Simulation summary

Cu (Fm-3m), Mo-Cl pair (Mo on Cu's site and Cl on Cu's site), 108-site supercell, 2.44 Å apart, on lattice sites 2.53 Å apart, sharing 4 host neighbours | PBEsol on rescaled r²SCAN geometries (remark: the same calculation in r2SCAN missed its lab check on indium's pairs in Cu and Ag) | binding energy (positive for attraction): 0.114 eV